Computed values

## CsBa2Nb3O10 (P4/mmm)
DFT-r2SCAN results
calculated least direct gap: 2.30 eV